a-InGaZnO4 (low density, 5.53 g/cc), O atom (bonded to 2 Ga and 1 Zn; 2.56 Å from the defect) at an O vacancy holding two H (charge 0; as two H on metals; the missing O was bonded to 3 In and 1 Ga; nearest metals Ga at 1.9 Å, In at 2.3 Å, In at 2.4 Å, In at 2.8 Å and In at 3.6 Å) by DFT-r2SCAN (remark: not checked against measurements; a learned potential made the glass; includes a lasting rearrangement of the glass; with the core hole its sign may differ) → initial-state oxygen 1s core-electron binding energy minus its mean value in the film without defects -0.01 eV, ΔEB(O 1s, initial state) with respect to the same site in the defect-free cell -0.27 eV